{"formula": "rhombohedral AuOCl (gold oxychloride)", "sg": "#148", "case": "at 300 K", "xc": "r2SCAN", "50% quantile of the κL-weighted phonon frequency distribution [cm⁻¹]": 29, "90% quantile of the κL-weighted phonon frequency distribution [cm⁻¹]": 73}
{"formula": "tetragonal ScHfTaO₆", "sg": "#102", "case": "at 300 K", "xc": "r2SCAN", "50% quantile of the κL-weighted phonon frequency distribution [cm⁻¹]": 69, "90% quantile of the κL-weighted phonon frequency distribution [cm⁻¹]": 192}